First-principles data

Compound; Symmetry; System; Theory; Remark; Result; observed
Ba5SrLa2In8; I4/mmm; -; DFT (r2SCAN); -; E_form -0.56 eV/atom; -
2H-copper aluminum oxide; -; -; DFT (r2SCAN); -; "lattice parameter a 2.843 Å; c-axis length 11.32 Å"; a = 2.863, c = 11.314 Å (delafossite, 2H)
Hf2MnRh; -; slab cut parallel to the (110) plane, about 9 Å thick; hybrid DFT (HSE06); -; "density of states N(E) averaged over approximately EF ± 0.2 eV 0.359 states/eV per atom; spin polarization around the Fermi energy -28.96 %; maximum atom-resolved spin moment 3.935 μ_B"; -
IrRhCuSi; F-43m; neutral copper-on-rhodium antisite, 32-atom cell, from the pure elements; hybrid DFT (HSE06); doubtful: it includes the strain energy of another functional's geometry; E_form 1.14 eV; -
Sc2ZrAl6; P6/mmm; -; PET-MAD-S 1.6 (machine-learned potential); -; E_form -0.51 eV/atom; -
AgCu2Al; Pmmn; -; PET-OMat-S (machine-learned potential); -; B0 119 GPa; -
Ca4CoNiO6; C2/m; -; CHGNet 0.3.0 (machine-learned potential); -; "S-wave velocity of the polycrystalline material 3.123 km/s; elastic-constant Debye temperature TD 444.8 K"; -
Cs2SrCdAs2; P-4m2; -; r²SCANh; -; "computed largest energy gap near the Fermi level 1.415 eV; computed highest occupied to lowest unoccupied eigenvalue gap 1.415 eV"; -
HfTaSnS6; P3m1; -; vdW-DF-cx; -; density of states N(E) averaged over approximately EF ± 0.4 eV 0.229 states/eV per atom; -
LaRuFeP2; I-4m2; (100) facet, 7.8 Å film; hybrid DFT (HSE06); doubtful: it includes the strain energy of another functional's geometry; surface energy γ 1.78 J/m^2; -
CsCeS2; R-3m; -; PBE0; doubtful; computed largest energy gap near the Fermi level 3.089 eV; -
Rh2Al5; P6_3/mmc; -; hybrid DFT (HSE06); doubtful: it includes the strain energy of another functional's geometry; E_form -0.92 eV/atom; -
ordered Ga0.8Al0.2Sb; I-4m2; -; DFT (PBEsol); -; lowest q = 0 optical phonon frequency ν_opt (minus sign if imaginary) 43.51 cm-1; -
ordered Ga0.875Al0.125As; Fmm2; substitutional indium on the gallium site (site 2 of 3), 1 in 14; BEEF-vdW; doubtful: it includes the strain energy of another functional's geometry; energy of substitution 0.40 eV; -
SrYAgSSe2; Cmcm; -; DFT (PBEsol); -; "harmonic average of the effective mass of holes over crystal directions 0.371 m_0; shear modulus (VRH average) 30.25 GPa; VRH-averaged elastic modulus E 76.85 GPa; ν (Hill average) 0.270; isotropic aggregate VP 4.147 km/s"; -
ScCoNiGa; F-43m; neutral cobalt-on-scandium antisite, 32-atom cell; HISS; -; "density of states N(E) averaged over approximately EF ± 0.4 eV 0.239 states/eV per atom; spin polarization around the Fermi energy 43.34 %; net spin magnetic moment per cell 14.01 μ_B; maximum atom-resolved spin moment 2.293 μ_B"; -